| Compound | System | Method | Remark | Initial-state Ga 1s core-level binding energy shift relative to the Ga average in the defect-free film [eV] | Ga 1s binding energy shift in the initial-state approximation, relative to the same atom without the defect [eV] |
|---|---|---|---|---|---|
| a-InGaZnO4 at a low density of 5.53 g/cm³ | Ga atom (bonded to 4 O; 2.67 Å from the defect) at interstitial H (charge -1; as a hydroxyl; nearest metals Ga at 2.4 Å, Zn at 2.5 Å, Ga at 2.7 Å, In at 2.9 Å and Zn at 3.0 Å) | r2SCAN meta-GGA | not checked against measurements; a learned potential made the glass; metals trap two of the electrons, and in HSE06 such forms are almost never as stable as charge +1; includes a lasting rearrangement of the glass; without the cell's charged background, about 0.2 eV higher per unit of positive charge; with the core hole its sign may differ | -0.17 | -0.07 |